crystal, symmetry, system, functional, hole drift mobility along the second-best axis at T = 900 K from AMSET [cm²/(V s)], polar optical phonon (POP) fraction of intrinsic hole scattering at 900 K [%], Fröhlich scattering rate for holes in the pristine material at 900 K [per ps], hole mobility at p = 10¹⁹ cm⁻³ and 900 K (AMSET) [cm²/(V s)], "σ (p = 10¹⁹ cm⁻³, 900 K, AMSET) [S/cm]", maximum p-type power factor along the best axis at 900 K from AMSET [μW/(cm K²)]
Hg2WO4, C2/c, "temperature: 900, carriers: holes, doping: 19", r²SCAN+U, 1, 91, 773.9, 2, 3, 5.7
Na₃TeF, "Pm3̄m, #221", "temperature: 900, carriers: holes, doping: 19", r2SCAN, 1, 96, 1211.6, 1, 2, 10.8